InGaZnO4 (amorphous, low density, 4.75 g/cm³), Ga atom (bonded to 4 O; 3.76 Å from the defect) at interstitial H (charge +1; as a hydroxyl; nearest metals Zn at 2.4 Å, Zn at 2.4 Å, Ga at 2.7 Å, In at 2.9 Å and Zn at 3.4 Å)
functional: DFT-r2SCAN
remark: such values missed their lab check; a learned potential made the glass
⁷¹Ga C_Q: 13.0 MHz
EFG tensor asymmetry: 0.63